Computed values

[harmonic transition-state theory on RPBE//rev-vdW-DF2] cyclo[CH(O)CHCHCHCHCH]* → C6H6* + O* on Mo(111): log10 of the forward rate constant in s⁻¹ at 200 °C = 8.6, log10 of the forward rate constant in s⁻¹ at 300 °C = 9.4, log10 of the forward rate constant in s⁻¹ at 400 °C = 9.9, log10 k_b (s⁻¹ per site, unit coverages) at 300 °C = -1.4
[LAK on r2SCAN geometries] a-In–Ga–Zn–O with cation ratio In:Ga:Zn = 1:1:2, O atom (bonded to 1 In and 2 Ga; 2.92 Å from the defect) at an O vacancy (charge 0; the missing O was bonded to 1 Ga and 2 Zn; nearest metals Ga at 1.5 Å, Zn at 1.6 Å, Zn at 2.0 Å, Zn at 3.5 Å and Zn at 3.6 Å) (remark: such values missed their lab check; a learned potential made the glass): ¹⁷O NMR quadrupolar coupling parameter C_Q = 5.70 MHz
[r2SCAN+rVV10] one Ru atom on free-standing monolayer 1H-MoSe2 with two Se vacancies, one in each face and as close as they can be, where it lands, in a periodic sheet of 79 atoms: highest occupied level relative to vacuum on the atom side = -4.97 eV, LUMO energy referenced to vacuum at the atom-bearing face = -4.30 eV
[LAK + Boltzmann transport with a constant relaxation time] CdMo6S8 (space group R-3), r2SCAN structure (remark: the same calculation in r2SCAN missed its lab check on Hall coefficients for a constant mean free path): weak-field ordinary Hall coefficient at 295 K with the magnetic field along the a axis = -0.222 ×10⁻¹⁰ m³/C, low-field ordinary Hall coefficient R_H at 295 K for B ∥ c = -7.55 ×10⁻¹⁰ m³/C, direction-averaged ordinary low-field Hall coefficient R_H at 295 K (negative for electrons) = -2.66 ×10⁻¹⁰ m³/C
[DFT-LDA] Pca2₁ HfO2 with 3.12% Sr on cation sites, compensated by vacancies on 1.56% of O sites, (111)-oriented film at -2% epitaxial strain, biaxial, one Hf31SrO63 special quasirandom structure, uniform switching through the t-phase (remark: the same calculation in r2SCAN+rVV10 missed its lab check; the tetragonal structure is distorted; real films switch at far lower fields): homogeneous-switching coercive field from the path's steepest slope, forward = 16.9 MV/cm, homogeneous-switching coercive field from the path's steepest slope, backward = 8.8 MV/cm
[r2SCAN-D4//ωB97X-D3(BJ)] fragmentation of gaseous As(SiH3)3 into As(SiH3)2 and SiH3⁻ upon electron capture (remark: not checked against measurements): thermochemical threshold at 0 K = 1.44 eV
[transition-state theory on RPBE//r2SCAN+rVV10] OH-terminated SiO2(101) (α-cristobalite, single silanols, 4.9 OH nm⁻²), etch step (*O)3Si(NH2) + H2O(g) → (*O)2Si(NH2)(OH) + *OH (H2O breaking the Si-O back bond), periodic slab with a lateral area of 1.63 nm² (remark: r2SCAN+rVV10 missed its lab check on barriers): log10(r/s⁻¹) for barrier crossing per vacant site from the gas at 1 Torr and 25 °C = -25.0, log10(r/s⁻¹) for barrier crossing per vacant site from the gas at 1 Torr and 250 °C = -13.6, log10(r/s⁻¹) for barrier crossing per vacant site from the gas at 1 Torr and 600 °C = -7.5, log10(k/s⁻¹) for barrier crossing from the adsorbed state at 25 °C = -18.2, log10(k/s⁻¹) for barrier crossing from the adsorbed state at 250 °C = -5.3
[r2SCAN meta-GGA] Ga2LiRu (space group Fm-3m) (remark: not checked against measurements): Ga p-orbital share of the PDOS at E_F = 36 %, Ga d-state weight in the summed PDOS at E_F = 1 %
[rev-vdW-DF2//r2SCAN+rVV10] clean Si(001)-2×1, with one P atom in the nearest like top site that isn't bonded to the site, reaction SiH2Cl2(g) → SiHCl2* + H* (dissociative adsorption) at the two atoms of one dimer (bare Si and bare Si), 2.36 nm² cell (remark: not checked against measurements): ΔE_ads before reaction (negative if bound) = -0.47 eV, reaction energy with the separated reactants as the zero of energy, to the product = -2.22 eV
[r2SCAN+rVV10//rev-vdW-DF2] CH3CH/Pt(111) (remark: the same calculation in rev-vdW-DF2 missed its lab check): formation energy relative to CH4(g) and H2(g) = 1.14 eV
[r2SCAN on r2SCAN+rVV10 geometries] Ru(0001) (clean surface), C atom (bonded to H, N and 2 C; C-N 1.48 Å, C-C 1.52 to 1.53 Å) of intact adsorbed SiH3(NiPr2), coverage 0.99 × 10¹⁴ cm⁻² (remark: at best metastable, as a reacted form is lower): C Bader charge (ground state) = 0.37 e, Bader atomic charge q(C) in the core-hole final state, hole charge counted = -0.71 e, screening electrons gained by the adsorbate with the core hole (Bader count, which overstates charge transfer) = 0.42
[RPBE + defect scattering theory] titanium disilicide (space group Fddd), Cl replacing Si, a < b < c (remark: not checked against measurements): Δρ_0,avg/c in the dilute limit = 10.1 μΩ cm per at.%
[r2SCAN meta-GGA] amorphous Ga2O3, Ga atom (bonded to 5 O; 2.77 Å from the defect) at interstitial H (charge -1; as a hydroxyl; nearest metals Ga at 2.4 Å, Ga at 2.6 Å, Ga at 2.7 Å, Ga at 2.8 Å and Ga at 2.9 Å) (remark: not checked against measurements; a learned potential made the glass; metals trap two of the electrons, and in HSE06 such forms are almost never as stable as charge +1; includes a lasting rearrangement of the glass; without the cell's charged background, about 0.2 eV higher per unit of positive charge; with the core hole its sign may differ): initial-state Ga 1s core-level binding energy shift relative to the Ga average in the defect-free film = 0.31 eV, initial-state Ga 1s core-level binding energy shift relative to the same atom in the defect-free structure = 0.48 eV
[HSE06 on r2SCAN+rVV10 geometries] slab model of the orthorhombic Pca21 Hf0.5Zr0.5O2 (110) surface (free-standing, 8 cation layers), polar axis c, Hf and Zr in alternate planes, with 1 × (3 O replaced by 2 N) on each face per 37 Å² cell (remark: not checked against measurements; the k-mesh can miss a band edge): IP (surface with the higher vacuum level) = 5.84 eV, ionization potential (IP) at the face with the lower vacuum level = 5.46 eV, electron affinity of the surface with the higher vacuum level = 1.50 eV, E_EA on the low-vacuum-level side of the slab = 1.13 eV, computed bandgap (counting any surface states) = 4.33 eV
[LAK on r2SCAN geometries] amorphous In-Ga-Zn oxide (In:Ga:Zn = 1:1:4), O atom (bonded to 1 Ga and 2 Zn; to 1 In, 1 Ga and 2 Zn without the defect; 2.91 Å from the defect) at interstitial H (charge -1; as H on metal; nearest metals In at 1.8 Å, In at 2.0 Å, Zn at 3.0 Å, Zn at 3.0 Å and Zn at 3.2 Å) (remark: such values missed their lab check; a learned potential made the glass; usually not the lowest form at this charge; includes a lasting rearrangement of the glass): ¹⁷O NMR quadrupolar coupling parameter C_Q = 3.27 MHz
[r2SCAN+rVV10] adatom of W on free-standing monolayer WS2 (2H) under 2% biaxial compression (remark: the same atoms are lower as another defect; not checked against measurements): zero-charge defect formation energy, bcc tungsten metal reservoir = 7.00 eV, energy of formation when neutral, tungsten-rich environment = 7.00 eV, energy of formation when neutral, sulfur-rich environment = 9.51 eV
[rev-vdW-DF2//r2SCAN+rVV10] 4-hydroxypent-3-en-2-one (acetylacetone enol) adsorbed on the bare AlN (10-10) facet, undissociated, 1.08 molecules/nm² (remark: not checked against measurements; at best metastable, as a reacted form is lower in r2SCAN+rVV10): adsorption energy (negative if bound) = -2.97 eV
[r2SCAN + defect scattering theory] zirconium monosilicide (space group Cmcm) (remark: not checked against measurements; this defect holds the excess only below a site fraction of about 2e-10 at 400 °C): ρ_0 per at.% excess Si (dilute limit, Zr vacancies) = 110 μΩ·cm
[PBE0-D3(BJ)//ωB97X-D3(BJ)] reaction RuO2(g) + e⁻ → RuO⁻(g) + O(g) (remark: not checked against measurements): thermochemical threshold at 0 K = 3.78 eV
[r2SCAN+rVV10] a shorted capacitor of tetragonal (P4mm) PbTiO3 (001) between SrO-ended SrNbO3(001) electrodes, 17 cation planes thick, ending in TiO2, cubic perovskite SrNbO3 strained to fit the film, abrupt single-domain model, planes counted from the interface that the polarization points away from (remark: not checked against measurements): g(E_F) for cation layer 13 = 1.1 per eV per cation, g(E_F) for cation layer 14 = 0.013 per eV per cation, g(E_F) for cation layer 15 = 1.6 per eV per cation, g(E_F) for cation layer 16 = 0.012 per eV per cation, g(E_F) for cation layer 17 = 1.1 per eV per cation
[HSE06 (partly with r2SCAN force constants) + T-matrix and Boltzmann transport] 3C-SiC (space group F-43m), interstitial B, charge +1, no free-carrier scattering, 1e20 defects/cm³ (remark: the same calculation in r2SCAN missed its lab check on dopants that give free carriers; the defect's scattering is probably a little low; may not be converged in the phonon mesh; from a small supercell, whose images affect the defect strongly): 200 K lattice thermal conductivity = 511 W/(m·K), 400 K lattice thermal conductivity = 235 W/(m·K), 600 K lattice thermal conductivity = 159 W/(m·K)
[HSE06 hybrid DFT] monoclinic HfO2 (space group P21/c), Au on Hf's site, net spin 0 μB at charge -3 and 1 μB at charge -4 (remark: it has rearranged away from the named sites; one charge is never the lowest (negative U); the host also self-traps holes; such values missed their lab check): 0 K emission peak width (FWHM) for capture of a VBM hole by the -4 charge state = 0.50 eV
[HSE06 (partly with r2SCAN force constants) + T-matrix and Boltzmann transport] baddeleyite (zirconium oxide), Al replacing Zr, -1 charge state, 1 × 10²⁰ defects per cm³, excluding scattering by free carriers, isotropic average (remark: the same calculation in r2SCAN missed its lab check on dopants that give free carriers; the defect's scattering is probably a little low; the host's anharmonic force constants fit less well than usual): lattice thermal conductivity at 300 K with a boundary scattering length of 20 nm = 4.59 W/(m·K), lattice thermal conductivity at 300 K with a boundary scattering length of 100 nm = 6.65 W/(m·K), lattice thermal conductivity at 300 K with a boundary scattering length of 1000 nm = 8.86 W/(m·K)
[DFT-LDA] Pca2₁ ZrO2 with 3.12% Pb on cation sites, compensated by vacancies on 1.56% of O sites, unstressed, one Zr31PbO63 special quasi-random structure, single-domain, long axis labelled 1, positive 3 along the polarization relative to the fluorite parent phase (remark: not checked against measurements): elastic stiffness C44 = 83 GPa, elastic stiffness C55 = 87 GPa, elastic stiffness C66 = 118 GPa
[PBE0-D3(BJ)//ωB97X-D3(BJ)] cleavage of the ZrH–O bond in gas-phase Zr(O)H (remark: not checked against measurements; a ground state's spin is unsure): ΔE_diss(0 K) = 7.71 eV
[r2SCAN meta-GGA] a-In–Ga–Zn–O with cation ratio In:Ga:Zn = 2:2:1, O atom (bonded to 3 Ga; 2.38 Å from the defect) at interstitial H (charge +1; as a hydroxyl; nearest metals Ga at 2.3 Å, Zn at 2.6 Å, Ga at 2.9 Å, In at 3.1 Å and Ga at 3.2 Å) (remark: such values missed their lab check; a learned potential made the glass; includes a lasting rearrangement of the glass): ¹⁷O NMR quadrupolar coupling parameter C_Q = 4.49 MHz, quadrupole asymmetry parameter η = 0.08
[r2SCAN+rVV10] Si0.5Ge0.5(100), with OH on each dimer's Si and H on its Ge, on alternate sides of the row, reaction O-H* + SiMe3(NMe2) → O-SiMe3* + HNMe2 (SiMe3(NMe2) = (dimethylamino)trimethylsilane), lateral cell area: 1.22 nm² (remark: this method missed its lab check on barriers; one random arrangement of the alloy): activation barrier from the adsorbed state = 0.49 eV, E_TS − E(separated reactants) = -0.38 eV
[RPBE//r2SCAN+rVV10] bare Cu(111), reaction aniline → C6H6N* + H* (by C-H scission), 0.88 nm² cell (remark: not checked against measurements): reaction energy from the separated reactants to the adsorbed products = 1.31 eV
[PBE0-D3(BJ) on r2SCAN+rVV10 geometries] a-Zr2Al2O7, reaction Al-O + NH3 → Al-NH2 + H-O of one molecule with one Al-O bond, lowest among the bonds of this kind examined (remark: barely checked against measurements; a learned potential made the glass; probably about 0.2 eV too low, to judge by coupled cluster on molecules; the search is unsure in glasses with a metal; the attacked bond doesn't fully break): energy of the transition state with respect to the separated reactants (free molecule and glass) = 0.86 eV
[HSE06 on r2SCAN geometries] amorphous InGaZnO4 of low density (5.53 g/cm³), In atom (bonded to 4 O and 1 H; to 5 O without the defect; 2.35 Å from the defect) at an O vacancy holding one H (charge +1; as H on metal; the missing O was bonded to 1 In, 2 Ga and 1 Zn; nearest metals Ga at 1.7 Å, In at 2.5 Å, Ga at 2.6 Å, Zn at 2.7 Å and Ga at 3.4 Å) (remark: such values missed their lab check, which had only other elements; a learned potential made the glass): C_Q(¹¹⁵In) = -249 MHz
[scalar-relativistic r2SCAN] atomic Ti (isolated, charge 0), lowest-energy spin-unrestricted solution found (remark: r2SCAN's free Ti atom has a configuration that isn't the lowest in CCSD(T)): net number of unpaired spins = 4, highest occupied orbital energy = -2.77 eV
[ωB97X-D3(BJ)] intermediate of the gas-phase ligand exchange Ru(EtCp)(dmpd) + Al(CH3)3 → Ru(EtCp)(CH3) + Al(dmpd)(CH3)2, singlet, with both the old and the new bonds; dmpd: 2,4-dimethylpentadienyl: r(Al–C) for the bond made in the reaction = 2.31 Å, Mayer bond order of the Al–C bond formed in the reaction = 0.37